Relaxed structures from a DFT study of these cases:
- the As-F pair (As on Si's site and F off-centre on a vacant Si site) in NiSi (Pnma); MnP type structure, 96-site supercell
- As on Si's site in NiSi (Pnma); MnP type structure, 96-site supercell
- F off-centre on a vacant Si site in NiSi (Pnma); MnP type structure, 96-site supercell

They can include metastable forms, forms that only their symmetry keeps from distorting, and reference structures, such as a clean host or a free molecule. Many lattices were held, and may come from another functional. Learned potentials proposed many of the starting structures, and made any amorphous part.

A supercell with F in place of Ni (1 F, 47 Ni and 48 Si atoms), relaxed in r2SCAN:
96
Lattice="0 0 -11.1399 0 -10.0301 -5.5699 -10.2255 0 -5.5699" pbc="T T T"
Ni -10.19 -9.183 -21.23
Si -9.334 -9.197 -19.027
Si -9.3 -5.84 -19.028
Ni -7.713 -7.521 -18.453
Ni -5.16 -7.529 -17.773
Si -6.76 -9.193 -17.179
Si -6.759 -5.842 -17.186
Si -8.598 -7.55 -16.281
Si -3.492 -7.503 -16.247
Si -8.58 -4.193 -16.239
Si -8.58 -0.822 -16.239
Ni -10.184 -9.196 -15.669
Ni -5.076 -9.188 -15.669
Ni -10.19 -5.862 -15.66
Ni -5.076 -5.776 -15.669
Ni -10.187 -2.508 -15.651
Ni -7.624 -9.177 -14.981
Ni -2.518 -9.166 -14.976
Ni -7.68 -5.931 -14.984
Ni -2.505 -5.852 -14.977
Ni -7.683 -2.508 -14.975
F -4.958 -2.508 -14.641
Si -6.015 -7.505 -14.407
Si -0.913 -7.511 -14.39
Si -6.184 -4.256 -14.437
Si -6.184 -0.76 -14.437
Si -9.3 -9.205 -13.459
Si -4.205 -9.171 -13.479
Si -9.334 -5.848 -13.457
Si -4.216 -5.831 -13.488
Si -9.345 -2.508 -13.452
Si -3.982 -2.508 -13.189
Ni -7.713 -7.524 -12.884
Ni -2.602 -7.506 -12.877
Ni -7.726 -4.174 -12.859
Ni -2.579 -4.23 -12.875
Ni -7.726 -0.841 -12.859
Ni -2.579 -0.785 -12.875
Ni -5.16 -7.516 -12.203
Ni -0.053 -7.524 -12.201
Ni -5.155 -4.195 -12.189
Ni -0.035 -4.175 -12.186
Ni -5.155 -0.82 -12.189
Si -6.759 -9.203 -11.616
Si -1.656 -9.192 -11.607
Si -6.76 -5.852 -11.609
Si -1.637 -5.867 -11.588
Si -6.75 -2.508 -11.603
Si -1.628 -2.508 -11.602
Si -8.598 -7.495 -10.711
Si -3.492 -7.542 -10.677
Si -8.583 -4.185 -10.666
Si -3.472 -4.197 -10.66
Si -8.583 -0.83 -10.666
Si -3.472 -0.818 -10.66
Ni -5.076 -9.269 -10.099
Ni -5.076 -5.857 -10.099
Ni -10.184 -5.849 -10.099
Ni -10.145 -2.508 -10.085
Ni -5.07 -2.508 -10.08
Ni -2.505 -9.193 -9.407
Ni -7.68 -9.114 -9.414
Ni -7.624 -5.868 -9.411
Ni -2.518 -5.879 -9.406
Ni -7.619 -2.508 -9.404
Ni -2.523 -2.508 -9.409
Si -6.015 -7.541 -8.837
Si -0.913 -7.535 -8.82
Si -6.027 -4.187 -8.822
Si -0.924 -4.19 -8.828
Si -6.027 -0.828 -8.822
Si -0.924 -0.825 -8.828
Si -4.216 -9.214 -7.918
Si -4.205 -5.874 -7.909
Si -9.289 -2.508 -7.876
Si -4.203 -2.508 -7.863
Ni -2.602 -7.539 -7.307
Ni -2.606 -4.187 -7.32
Ni -7.69 -4.148 -7.283
Ni -7.69 -0.867 -7.283
Ni -2.606 -0.828 -7.32
Ni -0.053 -7.521 -6.631
Ni -5.145 -4.205 -6.641
Ni -0.052 -4.176 -6.619
Ni -5.145 -0.81 -6.641
Ni -0.052 -0.839 -6.619
Si -1.637 -9.178 -6.018
Si -1.656 -5.853 -6.037
Si -1.647 -2.508 -6.034
Si -6.634 -2.508 -5.921
Si -3.434 -4.171 -5.133
Si -3.434 -0.844 -5.133
Ni -2.381 -2.508 -3.851
Si -0.875 -4.187 -3.243
Si -0.875 -0.828 -3.243
Ni -0.035 -0.84 -1.046

A supercell with F in place of Ni (1 F, 47 Ni and 48 Si atoms), relaxed in r2SCAN:
96
Lattice="0 0 -11.1399 0 -10.0301 -5.5699 -10.2255 0 -5.5699" pbc="T T T"
Ni -10.186 -9.184 -21.224
Si -9.309 -9.196 -19.015
Si -9.305 -5.853 -19.032
Ni -7.702 -7.517 -18.439
Ni -5.154 -7.492 -17.763
Si -6.742 -9.201 -17.197
Si -6.755 -5.845 -17.153
Si -3.491 -7.506 -16.251
Si -8.569 -7.526 -16.247
Si -8.612 -4.223 -16.198
Si -8.612 -0.792 -16.198
Ni -10.168 -9.188 -15.655
Ni -5.07 -9.194 -15.679
Ni -10.186 -5.861 -15.654
Ni -5.075 -5.756 -15.627
Ni -10.204 -2.508 -15.638
Ni -7.617 -9.191 -14.983
Ni -2.499 -9.172 -15.003
Ni -7.628 -5.868 -14.957
Ni -2.496 -5.905 -14.946
Ni -7.729 -2.508 -14.92
Si -6.019 -7.5 -14.41
Si -0.884 -7.526 -14.373
Si -6.042 -4.066 -14.387
Si -6.042 -0.949 -14.387
Si -4.225 -2.508 -13.576
Si -9.305 -9.192 -13.462
Si -4.17 -9.126 -13.532
Si -4.202 -5.856 -13.436
Si -9.309 -5.849 -13.445
Si -9.372 -2.508 -13.41
Ni -7.702 -7.529 -12.869
Ni -2.58 -7.522 -12.871
Ni -7.722 -4.176 -12.862
Ni -2.598 -4.174 -12.887
Ni -7.722 -0.839 -12.862
Ni -2.598 -0.841 -12.887
Ni -5.154 -7.553 -12.193
Ni -0.033 -7.524 -12.182
Ni -5.15 -4.16 -12.195
Ni -0.031 -4.177 -12.192
Ni -5.15 -0.855 -12.195
Si -6.755 -9.2 -11.583
Si -1.639 -9.179 -11.582
Si -6.742 -5.844 -11.627
Si -1.631 -5.842 -11.62
Si -6.765 -2.508 -11.594
Si -1.637 -2.508 -11.619
Si -8.569 -7.519 -10.677
Si -3.491 -7.539 -10.681
Si -8.588 -4.179 -10.668
Si -3.46 -4.179 -10.694
Si -8.588 -0.836 -10.668
Si -3.46 -0.836 -10.694
Ni -5.075 -9.289 -10.057
Ni -10.168 -5.857 -10.085
Ni -5.07 -5.851 -10.109
Ni -10.195 -2.508 -10.089
Ni -5.06 -2.508 -10.114
Ni -7.628 -9.177 -9.387
Ni -2.496 -9.141 -9.376
Ni -7.617 -5.854 -9.413
Ni -2.499 -5.874 -9.433
Ni -7.624 -2.508 -9.401
Ni -2.492 -2.508 -9.424
Si -6.019 -7.545 -8.84
Si -0.884 -7.52 -8.803
Si -6.019 -4.174 -8.832
Si -0.928 -4.194 -8.811
Si -6.019 -0.842 -8.832
Si -0.928 -0.821 -8.811
Si -4.17 -5.919 -7.962
Si -4.202 -9.189 -7.866
Si -9.32 -2.508 -7.909
Si -4.169 -2.508 -7.946
Ni -2.58 -7.524 -7.301
Ni -7.703 -4.19 -7.297
Ni -2.601 -4.19 -7.292
Ni -7.703 -0.825 -7.297
Ni -2.601 -0.825 -7.292
Ni -5.073 -4.362 -6.719
Ni -5.073 -0.653 -6.719
Ni -0.033 -7.521 -6.612
Ni -0.061 -4.189 -6.603
Ni -0.061 -0.826 -6.603
Si -1.631 -9.203 -6.05
Si -1.639 -5.866 -6.012
Si -7.097 -2.508 -5.969
Si -1.676 -2.508 -6.02
F -5.475 -2.508 -5.585
Si -3.424 -4.236 -5.059
Si -3.424 -0.779 -5.059
Ni -2.498 -2.508 -3.852
Si -0.908 -4.19 -3.251
Si -0.908 -0.825 -3.251
Ni -0.031 -0.839 -1.052

A supercell with F in place of Ni (1 F, 47 Ni and 48 Si atoms), relaxed in r2SCAN:
96
Lattice="0 0 -11.1399 0 -10.0301 -5.5699 -10.2255 0 -5.5699" pbc="T T T"
Ni -10.196 -9.181 -21.228
Si -9.344 -9.191 -19.025
Si -9.304 -5.84 -19.026
Ni -7.715 -7.516 -18.449
Ni -5.159 -7.524 -17.772
Si -6.754 -9.199 -17.193
Si -6.753 -5.836 -17.189
Si -8.586 -7.542 -16.274
Si -3.485 -7.511 -16.251
Si -8.572 -4.172 -16.245
Si -8.583 -0.815 -16.234
Ni -10.18 -9.188 -15.668
Ni -5.076 -9.2 -15.681
Ni -10.176 -5.856 -15.66
Ni -5.079 -5.82 -15.67
Ni -10.192 -2.499 -15.651
Ni -7.621 -9.185 -14.985
Ni -2.522 -9.178 -14.982
Ni -7.662 -5.9 -14.991
Ni -2.511 -5.85 -14.977
Ni -7.689 -2.495 -14.971
F -5.006 -2.904 -14.699
Si -6.02 -7.522 -14.408
Si -0.92 -7.511 -14.388
Si -6.127 -4.269 -14.382
Si -6.202 -0.739 -14.446
Si -9.295 -9.203 -13.462
Si -4.202 -9.177 -13.479
Si -9.325 -5.846 -13.46
Si -4.22 -5.838 -13.478
Si -9.347 -2.504 -13.45
Si -3.98 -2.527 -13.227
Ni -7.71 -7.518 -12.885
Ni -2.605 -7.506 -12.875
Ni -7.718 -4.172 -12.857
Ni -2.576 -4.236 -12.867
Ni -7.741 -0.832 -12.859
Ni -2.579 -0.783 -12.888
Ni -5.159 -7.521 -12.203
Ni -0.051 -7.522 -12.194
Ni -5.154 -4.207 -12.151
Ni -0.033 -4.173 -12.185
Ni -5.157 -0.859 -12.248
Si -6.762 -9.199 -11.612
Si -1.664 -9.193 -11.597
Si -6.761 -5.856 -11.598
Si -1.63 -5.869 -11.582
Si -6.758 -2.506 -11.603
Si -1.63 -2.504 -11.607
Si -8.604 -7.495 -10.71
Si -3.49 -7.538 -10.676
Si -8.586 -4.187 -10.665
Si -3.462 -4.198 -10.652
Si -8.589 -0.832 -10.667
Si -3.481 -0.827 -10.682
Ni -5.074 -9.257 -10.103
Ni -10.187 -5.852 -10.096
Ni -5.075 -5.861 -10.091
Ni -10.157 -2.508 -10.083
Ni -5.071 -2.507 -10.085
Ni -2.502 -9.183 -9.405
Ni -7.687 -9.107 -9.408
Ni -7.627 -5.87 -9.407
Ni -2.514 -5.878 -9.403
Ni -7.623 -2.508 -9.404
Ni -2.523 -2.502 -9.412
Si -6.017 -7.541 -8.831
Si -0.906 -7.527 -8.821
Si -6.028 -4.186 -8.824
Si -0.918 -4.186 -8.833
Si -6.027 -0.831 -8.822
Si -0.93 -0.824 -8.82
Si -4.21 -9.199 -7.915
Si -4.204 -5.872 -7.909
Si -9.291 -2.504 -7.874
Si -4.203 -2.503 -7.867
Ni -2.597 -7.532 -7.308
Ni -2.6 -4.185 -7.333
Ni -7.693 -4.148 -7.29
Ni -7.689 -0.865 -7.28
Ni -2.61 -0.832 -7.302
Ni -0.051 -7.522 -6.633
Ni -5.147 -4.203 -6.643
Ni -0.047 -4.176 -6.621
Ni -5.144 -0.81 -6.642
Ni -0.061 -0.832 -6.615
Si -1.639 -9.181 -6.025
Si -1.646 -5.855 -6.043
Si -1.651 -2.508 -6.031
Si -6.64 -2.501 -5.925
Si -3.418 -4.199 -5.165
Si -3.462 -0.864 -5.093
Ni -2.402 -2.508 -3.842
Si -0.878 -4.188 -3.24
Si -0.874 -0.824 -3.25
Ni -0.032 -0.833 -1.049

A supercell with F in place of Si (1 F, 48 Ni and 47 Si atoms), relaxed in r2SCAN:
96
Lattice="0 0 -11.1399 0 -10.0301 -5.5699 -10.2255 0 -5.5699" pbc="T T T"
Ni -10.18 -9.194 -21.224
Si -9.303 -9.198 -19.033
Si -9.319 -5.844 -19.036
Ni -7.718 -7.526 -18.44
Ni -5.153 -7.546 -17.76
Si -6.759 -9.183 -17.163
Si -6.754 -5.858 -17.175
Si -8.573 -4.17 -16.254
Si -8.573 -0.845 -16.254
Si -8.58 -7.507 -16.24
Si -3.467 -7.511 -16.238
Ni -10.181 -9.183 -15.663
Ni -10.18 -5.851 -15.654
Ni -5.076 -5.85 -15.664
Ni -5.076 -9.142 -15.631
Ni -10.168 -2.508 -15.643
Ni -7.629 -9.182 -14.977
Ni -2.517 -9.195 -14.974
Ni -7.614 -5.817 -14.977
Ni -2.521 -5.819 -14.98
Ni -7.608 -2.508 -14.981
Si -6.031 -7.491 -14.37
Si -0.922 -7.518 -14.389
Si -5.971 -4.134 -14.36
Si -5.971 -0.881 -14.36
Si -9.319 -9.201 -13.466
Si -4.202 -9.166 -13.462
Si -9.303 -5.847 -13.463
Si -4.204 -5.803 -13.452
Si -9.3 -2.508 -13.455
F -3.601 -2.508 -13.44
Ni -7.718 -7.52 -12.87
Ni -2.596 -7.513 -12.869
Ni -7.709 -4.176 -12.871
Ni -7.709 -0.839 -12.871
Ni -2.565 -4.251 -12.793
Ni -2.565 -0.764 -12.793
Ni -5.153 -7.499 -12.19
Ni -0.039 -7.519 -12.195
Ni -0.033 -4.156 -12.194
Ni -5.227 -4.243 -12.137
Ni -5.227 -0.773 -12.137
Si -6.754 -9.187 -11.605
Si -1.647 -9.196 -11.606
Si -6.759 -5.862 -11.593
Si -1.631 -5.863 -11.589
Si -6.726 -2.508 -11.622
Si -1.632 -2.508 -11.554
Si -8.58 -7.538 -10.67
Si -3.467 -7.535 -10.668
Si -8.579 -4.177 -10.673
Si -3.503 -4.182 -10.667
Si -8.579 -0.838 -10.673
Si -3.503 -0.833 -10.667
Ni -5.076 -9.195 -10.094
Ni -10.181 -5.862 -10.093
Ni -5.076 -5.903 -10.061
Ni -10.177 -2.508 -10.087
Ni -5.07 -2.508 -10.095
Ni -7.614 -9.228 -9.407
Ni -2.521 -9.226 -9.41
Ni -7.629 -5.863 -9.407
Ni -2.517 -5.85 -9.404
Ni -7.612 -2.508 -9.414
Ni -2.523 -2.508 -9.381
Si -6.031 -7.555 -8.8
Si -0.922 -7.527 -8.819
Si -6.025 -4.199 -8.843
Si -0.914 -4.179 -8.815
Si -6.025 -0.816 -8.843
Si -0.914 -0.836 -8.815
Si -4.204 -9.242 -7.882
Si -4.202 -5.879 -7.892
Si -9.291 -2.508 -7.907
Si -4.217 -2.508 -7.886
Ni -2.596 -7.532 -7.299
Ni -7.705 -4.193 -7.318
Ni -2.605 -4.188 -7.313
Ni -7.705 -0.822 -7.318
Ni -2.605 -0.827 -7.313
Ni -5.165 -4.208 -6.66
Ni -5.165 -0.807 -6.66
Ni -0.039 -7.526 -6.625
Ni -0.036 -4.185 -6.62
Ni -0.036 -0.83 -6.62
Si -6.762 -2.508 -6.073
Si -1.629 -2.508 -6.068
Si -1.631 -9.182 -6.019
Si -1.647 -5.849 -6.036
Si -3.506 -4.176 -5.133
Si -3.506 -0.839 -5.133
Ni -5.119 -2.508 -4.605
Ni -2.506 -2.508 -3.992
Si -0.911 -4.182 -3.253
Si -0.911 -0.833 -3.253
Ni -0.033 -0.859 -1.054

A supercell with interstitial F (1 F, 48 Ni and 48 Si atoms), relaxed in r2SCAN:
97
Lattice="0 0 -11.1399 0 -10.0301 -5.5699 -10.2255 0 -5.5699" pbc="T T T"
Ni -10.181 -9.192 -21.239
Si -9.344 -9.167 -19.051
Si -9.309 -5.856 -19.015
Ni -7.709 -7.535 -18.447
Ni -5.144 -7.538 -17.77
Si -6.75 -9.193 -17.168
Si -6.762 -5.875 -17.174
Si -8.583 -7.523 -16.26
Si -3.466 -7.536 -16.259
Si -8.583 -4.182 -16.231
Si -8.583 -0.833 -16.231
Ni -5.068 -9.225 -15.651
Ni -10.181 -5.853 -15.669
Ni -5.064 -5.876 -15.685
Ni -10.185 -2.508 -15.67
Ni -10.188 -9.175 -15.65
Ni -7.625 -9.166 -14.957
Ni -2.504 -9.173 -14.968
Ni -7.637 -5.875 -14.99
Ni -2.479 -5.869 -14.997
Ni -7.616 -2.508 -14.969
Si -6.023 -7.53 -14.4
Si -0.897 -7.53 -14.385
Si -6.029 -4.202 -14.412
Si -6.029 -0.813 -14.412
Si -4.195 -9.186 -13.456
Si -9.344 -5.879 -13.481
Si -4.153 -5.938 -13.547
Si -9.345 -2.508 -13.51
Si -4.143 -2.508 -13.546
Si -9.309 -9.189 -13.445
Ni -7.709 -7.51 -12.877
Ni -2.578 -7.526 -12.878
Ni -7.763 -4.273 -12.923
Ni -2.584 -4.17 -12.873
Ni -2.584 -0.845 -12.873
Ni -7.763 -0.742 -12.923
Ni -5.054 -4.407 -12.323
Ni -5.054 -0.608 -12.323
Ni -5.144 -7.507 -12.201
Ni -0.044 -7.512 -12.187
Ni -0.039 -4.181 -12.185
Si -7.399 -2.508 -11.665
Si -6.762 -9.17 -11.604
Si -1.624 -9.188 -11.611
Si -6.75 -5.852 -11.598
Si -1.643 -5.849 -11.601
F -5.732 -2.508 -11.566
Si -1.645 -2.508 -11.594
Si -8.583 -7.522 -10.69
Si -3.466 -7.509 -10.689
Si -3.454 -4.204 -10.654
Si -3.454 -0.811 -10.654
Si -8.618 -4.27 -10.624
Si -8.618 -0.745 -10.624
Ni -5.064 -9.169 -10.115
Ni -10.188 -5.87 -10.08
Ni -5.068 -5.82 -10.081
Ni -10.179 -2.508 -10.088
Ni -4.942 -2.508 -9.719
Ni -7.637 -9.17 -9.42
Ni -2.479 -9.176 -9.427
Ni -7.625 -5.88 -9.387
Ni -2.504 -5.872 -9.398
Ni -7.657 -2.508 -9.38
Ni -2.496 -2.508 -9.389
Si -6.023 -7.515 -8.83
Si -0.897 -7.516 -8.815
Si -6.041 -4.199 -8.765
Si -0.919 -4.189 -8.834
Si -6.041 -0.816 -8.765
Si -0.919 -0.826 -8.834
Si -4.153 -9.107 -7.977
Si -4.195 -5.859 -7.886
Si -9.327 -2.508 -7.871
Si -4.129 -2.508 -7.71
Ni -2.578 -7.519 -7.309
Ni -7.722 -4.189 -7.28
Ni -2.581 -4.205 -7.297
Ni -7.722 -0.826 -7.28
Ni -2.581 -0.81 -7.297
Ni -0.044 -7.533 -6.617
Ni -5.158 -4.221 -6.58
Ni -0.042 -4.182 -6.634
Ni -5.158 -0.794 -6.58
Ni -0.042 -0.833 -6.634
Si -1.628 -2.508 -6.058
Si -1.643 -9.196 -6.031
Si -1.624 -5.857 -6.041
Si -6.756 -2.508 -6.039
Si -3.454 -4.194 -5.101
Si -3.454 -0.821 -5.101
Ni -5.07 -2.508 -4.544
Ni -2.479 -2.508 -3.875
Si -0.904 -4.18 -3.247
Si -0.904 -0.836 -3.247
Ni -0.039 -0.834 -1.045

A supercell with interstitial F (1 F, 48 Ni and 48 Si atoms), relaxed in r2SCAN:
97
Lattice="0 0 -11.1399 0 -10.0301 -5.5699 -10.2255 0 -5.5699" pbc="T T T"
Ni -10.173 -9.185 -21.24
Si -9.294 -9.182 -19.021
Si -9.334 -5.853 -19.03
Ni -7.707 -7.5 -18.442
Ni -5.147 -7.525 -17.75
Si -6.779 -9.188 -17.196
Si -6.741 -5.84 -17.171
Si -8.578 -7.504 -16.243
Si -3.456 -7.547 -16.225
Si -8.583 -4.175 -16.242
Si -8.582 -0.821 -16.232
Ni -10.195 -9.175 -15.66
Ni -5.089 -9.201 -15.715
Ni -5.065 -5.828 -15.663
Ni -10.17 -2.515 -15.663
Ni -10.164 -5.834 -15.631
Ni -2.42 -9.318 -15.113
Ni -7.637 -9.168 -14.977
Ni -2.522 -5.855 -14.972
Ni -7.637 -5.83 -14.979
Ni -7.63 -2.506 -14.964
Si -6.081 -7.462 -14.423
Si -0.932 -7.536 -14.403
Si -6.033 -4.18 -14.375
Si -6.028 -0.828 -14.407
Si -4.111 -9.959 -13.853
Si -9.324 -9.18 -13.463
Si -4.219 -5.826 -13.45
Si -4.207 -2.519 -13.473
Si -9.303 -5.849 -13.45
Si -9.308 -2.516 -13.447
F -4.14 -8.598 -12.949
Ni -7.729 -7.521 -12.858
Ni -7.721 -4.161 -12.871
Ni -2.592 -4.183 -12.871
Ni -2.593 -0.851 -12.932
Ni -7.707 -0.842 -12.874
Ni -2.468 -7.301 -12.794
Ni -0.01 -7.521 -12.188
Ni -5.167 -4.169 -12.178
Ni -0.035 -4.178 -12.184
Ni -5.172 -0.839 -12.219
Ni -5.352 -7.289 -12.046
Si -6.743 -9.203 -11.589
Si -1.633 -9.167 -11.64
Si -6.764 -2.505 -11.603
Si -1.617 -2.511 -11.631
Si -6.825 -5.773 -11.546
Si -1.607 -5.777 -11.525
Si -3.456 -0.891 -10.799
Si -8.583 -7.521 -10.661
Si -8.605 -4.178 -10.662
Si -3.474 -4.165 -10.679
Si -8.583 -0.819 -10.668
Si -3.487 -7.418 -10.628
Ni -5.07 -9.164 -10.082
Ni -10.187 -5.858 -10.084
Ni -10.162 -2.503 -10.066
Ni -5.081 -2.513 -10.096
Ni -5.091 -5.78 -10.019
Ni -7.622 -9.184 -9.392
Ni -2.528 -9.175 -9.433
Ni -7.643 -5.836 -9.381
Ni -2.509 -5.789 -9.354
Ni -7.651 -2.526 -9.404
Ni -2.496 -2.499 -9.431
Si -6.17 -0.861 -8.879
Si -6.025 -7.498 -8.81
Si -0.926 -7.508 -8.825
Si -6.049 -4.152 -8.779
Si -0.891 -4.159 -8.796
Si -0.823 -0.845 -8.82
Si -4.195 -9.187 -7.902
Si -4.173 -2.576 -7.914
Si -9.318 -2.51 -7.876
Si -4.204 -5.823 -7.846
Ni -2.6 -7.504 -7.305
Ni -7.735 -4.189 -7.292
Ni -2.577 -4.167 -7.283
Ni -2.469 -0.945 -7.29
Ni -7.74 -0.826 -7.284
Ni -0.036 -7.508 -6.622
Ni -0.037 -4.192 -6.608
Ni -5.159 -4.134 -6.596
Ni -5.208 -1.016 -6.597
Ni -0.012 -0.833 -6.614
Si -1.607 -9.2 -6.117
Si -1.65 -5.853 -6.017
Si -6.814 -2.531 -6.004
Si -1.605 -2.546 -5.978
Si -3.462 -4.169 -5.087
Si -3.489 -0.832 -5.12
Ni -5.082 -2.526 -4.502
Ni -2.511 -2.501 -3.829
Si -0.905 -0.819 -3.272
Si -0.914 -4.182 -3.247
Ni -0.029 -0.835 -1.062

A supercell with interstitial F (1 F, 48 Ni and 48 Si atoms), relaxed in r2SCAN:
97
Lattice="0 0 -11.1399 0 -10.0301 -5.5699 -10.2255 0 -5.5699" pbc="T T T"
Ni -10.166 -9.112 -21.278
Si -9.279 -9.128 -19.113
Si -9.313 -5.854 -18.999
Ni -7.705 -7.518 -18.439
Ni -5.167 -7.538 -17.757
Si -6.775 -9.198 -17.162
Si -6.747 -5.861 -17.173
Si -8.582 -7.565 -16.25
Si -3.482 -7.481 -16.249
Si -8.569 -4.191 -16.216
Si -8.569 -0.824 -16.216
Ni -5.084 -9.178 -15.663
Ni -10.166 -5.934 -15.708
Ni -5.08 -5.847 -15.651
Ni -10.19 -9.259 -15.625
Ni -10.195 -2.508 -15.627
Ni -7.636 -9.205 -14.962
Ni -2.533 -9.126 -14.996
Ni -7.602 -5.876 -14.992
Ni -7.631 -2.508 -14.968
Ni -2.516 -5.812 -14.946
Si -6.034 -7.521 -14.387
Si -0.921 -7.485 -14.392
Si -6.024 -4.181 -14.378
Si -6.024 -0.834 -14.378
Si -4.257 -9.147 -13.492
Si -9.279 -5.917 -13.543
Si -9.313 -9.191 -13.429
Si -4.198 -5.853 -13.446
Si -9.292 -2.508 -13.414
Si -4.244 -2.508 -13.374
Ni -2.603 -7.56 -12.866
Ni -7.705 -7.527 -12.869
Ni -7.706 -4.179 -12.872
Ni -7.706 -0.836 -12.872
Ni -2.61 -4.203 -12.802
Ni -2.61 -0.812 -12.802
Ni -10.222 -4.351 -12.304
Ni -10.222 -0.664 -12.304
Ni -0.039 -7.564 -12.199
Ni -5.167 -7.507 -12.187
Ni -5.161 -4.204 -12.164
Ni -5.161 -0.811 -12.164
Ni -0.04 -4.212 -12.115
Si -6.747 -9.185 -11.603
Si -1.652 -9.215 -11.556
Si -1.658 -5.906 -11.599
Si -6.775 -5.847 -11.592
Si -6.744 -2.508 -11.594
Si -1.637 -2.508 -11.595
Si -3.482 -7.564 -10.679
Si -8.582 -7.481 -10.68
Si -8.593 -4.173 -10.684
Si -8.593 -0.842 -10.684
Si -3.474 -4.201 -10.63
Si -3.474 -0.814 -10.63
Ni -5.08 -9.198 -10.081
Ni -5.084 -5.867 -10.093
Ni -10.19 -5.786 -10.055
Ni -5.056 -2.508 -10.071
Ni -10.004 -2.508 -9.798
Ni -7.602 -9.17 -9.422
Ni -2.516 -9.233 -9.376
Ni -2.533 -5.919 -9.426
Ni -7.636 -5.84 -9.392
Ni -7.576 -2.508 -9.396
Ni -2.499 -2.508 -9.356
Si -0.917 -4.29 -8.918
Si -0.917 -0.725 -8.918
Si -0.921 -7.56 -8.822
Si -6.034 -7.524 -8.817
Si -6.031 -4.186 -8.824
Si -6.031 -0.829 -8.824
Si -4.198 -9.192 -7.876
Si -4.257 -5.898 -7.922
Si -4.206 -2.508 -7.858
Si -9.25 -2.508 -7.743
Ni -2.646 -4.344 -7.385
Ni -2.646 -0.671 -7.385
Ni -2.603 -7.485 -7.296
Ni -7.7 -4.192 -7.278
Ni -7.7 -0.823 -7.278
Si -1.444 -2.508 -7.107
Ni -0.039 -7.482 -6.629
Ni -5.167 -4.189 -6.634
Ni -5.167 -0.826 -6.634
Si -1.658 -9.139 -6.029
Si -1.652 -5.83 -5.986
Si -6.753 -2.508 -6.022
F -1.43 -2.508 -5.432
Si -3.52 -4.201 -5.105
Si -3.52 -0.814 -5.105
Ni -5.069 -2.508 -4.509
Ni -2.661 -2.508 -3.699
Si -0.908 -4.153 -3.128
Si -0.908 -0.862 -3.128
Ni -0.04 -0.803 -0.975

A supercell with As in place of Si and F in place of Si (1 As, 1 F, 48 Ni and 46 Si atoms), relaxed in r2SCAN:
96
Lattice="0 0 -11.1399 0 -10.0301 -5.5699 -10.2255 0 -5.5699" pbc="T T T"
Ni -10.188 -9.212 -21.224
Si -9.313 -9.19 -19.026
Si -9.306 -5.854 -19.03
Ni -7.707 -7.55 -18.444
Ni -5.15 -7.504 -17.753
Si -6.764 -5.861 -17.181
Si -6.728 -9.187 -17.15
Si -8.586 -7.529 -16.252
Si -8.596 -4.197 -16.262
Si -3.472 -7.51 -16.242
Ni -10.191 -9.187 -15.662
Ni -10.191 -5.849 -15.658
Ni -5.071 -5.819 -15.659
Ni -10.186 -2.485 -15.652
Ni -5.062 -9.166 -15.628
Ni -7.661 -2.578 -15.064
Ni -7.62 -9.179 -14.968
Ni -2.519 -9.178 -14.96
Ni -7.643 -5.862 -14.983
Ni -2.504 -5.847 -14.976
Si -6.021 -7.496 -14.39
Si -0.906 -7.528 -14.382
Si -6.068 -4.17 -14.418
F -6.644 -0.844 -14.406
Si -9.311 -9.19 -13.466
Si -9.305 -5.847 -13.46
Si -4.194 -5.834 -13.477
Si -9.312 -2.508 -13.457
As -4.275 -2.441 -13.507
Si -4.203 -9.177 -13.442
Ni -7.707 -7.525 -12.875
Ni -2.596 -7.519 -12.873
Ni -7.707 -4.14 -12.863
Ni -2.609 -4.15 -12.862
Ni -2.593 -0.797 -12.851
Ni -7.723 -0.837 -12.711
Ni -5.151 -7.481 -12.217
Ni -0.049 -7.512 -12.19
Ni -5.162 -4.202 -12.172
Ni -0.05 -4.177 -12.194
Ni -5.121 -0.803 -12.088
Si -6.723 -9.193 -11.61
Si -1.647 -9.199 -11.607
Si -6.761 -5.841 -11.61
Si -1.651 -5.838 -11.612
Si -6.739 -2.504 -11.552
Si -1.644 -2.49 -11.584
Si -8.591 -7.509 -10.691
Si -3.469 -7.517 -10.684
Si -8.583 -4.18 -10.664
Si -3.475 -4.186 -10.663
Si -8.598 -0.833 -10.635
Si -3.462 -0.833 -10.624
Ni -5.002 -9.139 -10.134
Ni -10.184 -5.856 -10.083
Ni -5.074 -5.875 -10.091
Ni -10.189 -2.513 -10.089
Ni -5.065 -2.532 -10.048
Ni -7.661 -9.121 -9.486
Ni -2.52 -9.204 -9.41
Ni -7.629 -5.861 -9.408
Ni -2.506 -5.854 -9.412
Ni -7.626 -2.517 -9.386
Ni -2.519 -2.521 -9.387
Si -6.024 -7.568 -8.83
Si -0.923 -7.528 -8.82
Si -6.025 -4.207 -8.817
Si -0.902 -4.173 -8.816
Si -6.013 -0.834 -8.824
Si -0.93 -0.834 -8.806
Si -4.25 -9.203 -7.911
Si -4.192 -5.878 -7.915
Si -9.318 -2.507 -7.892
Si -4.202 -2.527 -7.867
Ni -2.605 -7.547 -7.303
Ni -7.711 -4.181 -7.308
Ni -2.59 -4.193 -7.31
Ni -7.704 -0.832 -7.331
Ni -2.612 -0.834 -7.302
Ni -5.15 -4.235 -6.65
Ni -0.042 -7.52 -6.625
Ni -0.037 -4.189 -6.617
Ni -5.162 -0.835 -6.618
Ni -0.046 -0.835 -6.624
Si -6.729 -2.513 -6.056
Si -1.639 -2.504 -6.051
Si -1.646 -9.187 -6.016
Si -1.639 -5.865 -6.04
Si -8.593 -0.831 -5.158
Si -3.448 -4.204 -5.141
Si -3.499 -0.834 -5.111
Ni -5.009 -2.603 -4.602
Ni -2.5 -2.506 -3.872
Si -0.919 -0.831 -3.257
Si -0.919 -4.18 -3.247
Ni -0.053 -0.832 -1.066
